DFT results

Q: What does HSE06 give for H at an interstitial site near the interface between (11̄00)-oriented 4H-SiC and its SiO₂ overlayer (5.6 Å into the 4H-SiC from interface 2, bonded to 1 C at charge +1, bonded to 4 Si at charge -1) (remark: one site in one model)?
A: The total spin magnetization in charge state -1 is 0.00 μ_B, the shortest interatomic distance from the H atom to a bonded neighbour, Si, charge state -1 is 1.772 Å and the intrinsic atomic orbital charge, H atom, q = -1 is -0.31 e.

Q: What does HSE06 give for a V_O–F pair near the monoclinic HfO₂(001)/amorphous SiO₂ heterointerface (0.5 Å into the monoclinic HfO2 from interface 2) (remark: one site in one model)?
A: The total spin magnetization in charge state -1 is 0.00 μ_B, the shortest interatomic distance from the F atom to a bonded neighbour, Hf, charge state -1 is 2.085 Å and the intrinsic atomic orbital charge, F atom, q = -1 is -0.50 e.

Q: What does HSE06 give for an O vacancy with added S near the interface of amorphous Al₂O₃ on β-Ga₂O₃(2̄01) (1.1 Å into the β-Ga2O3 from interface 1) (remark: one site in one model)?
A: The total spin magnetization in charge state 0 is 0.00 μ_B, the shortest interatomic distance from the S atom to a bonded neighbour, Ga, charge state 0 is 2.146 Å and the intrinsic atomic orbital charge, S atom, q = 0 is -0.22 e.

Task: estimate the HSE06 result for the Rh_Pt + V_Se complex in suspended monolayer 1T-PtSe₂ (remark: may be a broken-symmetry spin state; such sites, shapes and spins missed their lab check).
Answer: spin magnetic moment per supercell, charge state -1 0.0 μ_B

Q: What does HSE06 give for oxygen vacancy with incorporated fluorine near the interface between amorphous ZrO₂ and the amorphous Al₂O₃ beneath it (0.9 Å into the amorphous Al2O3 from interface 1) (remark: one site in one model)?
A: The total spin magnetization in charge state 0 is 1 μ_B, the shortest interatomic distance from the F atom to a bonded neighbour, Al, charge state 0 is 1.751 Å, the intrinsic atomic orbital charge, F atom, q = 0 is -0.53 e and the Hirshfeld spin population of the most spin-polarized atom, Zr, charge state 0 is 0.33 μ_B.

Q: What does HSE06 give for interstitial Cu near the interface of amorphous Al2O3 on amorphous InGaZnO4 (1.2 Å into the amorphous InGaZnO4 from interface 1, bonded to 4 O at charge +3, bonded to 3 O at charge +1) (remark: one site in one model)?
A: The total spin magnetization in charge state +1 is 0.00 μ_B, the shortest interatomic distance from the Cu atom to a bonded neighbour, O, charge state +1 is 1.949 Å and the intrinsic atomic orbital charge, Cu atom, q = +1 is 0.76 e.

Q: What does HSE06 give for Na_i point defect near the SiO₂-on-Si₃N₄ interface (4.4 Å into the amorphous Si3N4 from interface 2, bonded to 4 N at charge +1, bonded to 4 N at charge -1) (remark: one site in one model)?
A: The total spin magnetization in charge state 0 is 1 μ_B, the shortest interatomic distance from the Na atom to a bonded neighbour, N, charge state 0 is 2.280 Å, the intrinsic atomic orbital charge, Na atom, q = 0 is 0.81 e and the Hirshfeld spin population of the most spin-polarized atom, Si, charge state 0 is 0.29 μ_B.

Task: estimate the HSE06 result for N replacing O near the interface of an amorphous Al₂O₃ layer on amorphous InGa₃Zn₂O₈ (0.7 Å into the amorphous Al2O3 from interface 1, at a site bonded to 3 Al) (remark: one site in one model; its depth differs with its charge).
Answer: total spin magnetization in charge state +3 0.00 μ_B, shortest interatomic distance from the N atom to a bonded neighbour, O, charge state +3 1.219 Å and intrinsic atomic orbital charge, N atom, q = +3 -0.10 e

Task: estimate the RPBE-D3(0) on r²SCAN+rVV10 geometries result for a single Cl atom on free-standing monolayer 1H-MoS₂ with O substituting one S in the top layer (at the transition state for passing through) (remark: bonds of the sheet break open; new bonds form within the sheet).
Answer: total spin magnetic moment 1 μ_B

Q: What does HSE06 give for B substituting for Si, plus added H, near the interface of the HfO₂/SiO₂ stack on Si₀.₇₅Ge₀.₂₅(001) strained to Si (0.0 Å into the Si0.75Ge0.25 from interface 1, the upper (001) face of Si0.75Ge0.25 against SiO2) (remark: one site in one model)?
A: The total spin magnetization in charge state -2 is 0.00 μ_B.

Q: What does HSE06 give for Ga on As's site near the interface of Al2O3 on cation-terminated In0.5Ga0.5As(001) (4.7 Å into the In0.5Ga0.5As from interface 2, the lower cation-terminated (001) face of In0.5Ga0.5As against Al2O3, at a site bonded to 2 Ga + 2 In) (remark: one site in one model)?
A: The total spin magnetization in charge state 0 is 0.00 μ_B, the nearest-neighbor distance of the Ga atom, to Ga, charge state 0 is 2.439 Å and the intrinsic atomic orbital charge, Ga atom, q = 0 is -0.16 e.

Task: estimate the HSE06 result for C replacing O, plus added F, near the interface of an amorphous HfO₂ layer on amorphous InGaZnO₄ (0.9 Å into the amorphous InGaZnO4 from interface 1) (remark: one site in one model).
Answer: total spin magnetization in charge state +2 1 μ_B and Hirshfeld spin population of the most spin-polarized atom, C, charge state +2 0.35 μ_B